[r2SCAN+U] CuCoV₄O₁₂ [P1]: ⟨V_Bader⟩(Cu) = 9.1 Å^3, ⟨V_Bader⟩(Co) = 9.1 Å^3, ⟨V_Bader⟩(V) = 7.4 Å^3, ⟨V_Bader⟩(O) = 15.5 Å^3
[DFT-r2SCAN] Ba2YB18 [P4/mmm]: ⟨V_Bader⟩(Ba) = 21.5 Å^3, ⟨V_Bader⟩(Y) = 15.6 Å^3, ⟨V_Bader⟩(B) = 9.1 Å^3
[DFT-r2SCAN] La₂InSn₅ [Pbam]: ⟨V_Bader⟩(La) = 23.1 Å^3, ⟨V_Bader⟩(In) = 26.7 Å^3, ⟨V_Bader⟩(Sn) = 29.5 Å^3
[DFT-r2SCAN] Ca₃La₃Au₄ [Amm2]: ⟨V_Bader⟩(Ca) = 19.4 Å^3, ⟨V_Bader⟩(La) = 25.9 Å^3, ⟨V_Bader⟩(Au) = 37.6 Å^3
[DFT-r2SCAN] Ti₃TaIr₁₂ [P4/mmm]: ⟨V_Bader⟩(Ti) = 8.3 Å^3, ⟨V_Bader⟩(Ta) = 10.9 Å^3, ⟨V_Bader⟩(Ir) = 16.2 Å^3
[DFT-r2SCAN] Sr₂Ir₄Ga₃Sn [P-4m2]: ⟨V_Bader⟩(Sr) = 17.5 Å^3, ⟨V_Bader⟩(Ir) = 25.3 Å^3, ⟨V_Bader⟩(Ga) = 14.4 Å^3, ⟨V_Bader⟩(Sn) = 18.9 Å^3
[DFT-r2SCAN] ZrFeBC [P4/nmm]: ⟨V_Bader⟩(Zr) = 11.6 Å^3, ⟨V_Bader⟩(Fe) = 11.0 Å^3, ⟨V_Bader⟩(B) = 7.4 Å^3, ⟨V_Bader⟩(C) = 13.4 Å^3
[r2SCAN+rVV10] SrMgTe₂ [Pnma]: ⟨V_Bader⟩(Sr) = 20.7 Å^3, ⟨V_Bader⟩(Mg) = 7.8 Å^3, ⟨V_Bader⟩(Te) = 56.7 Å^3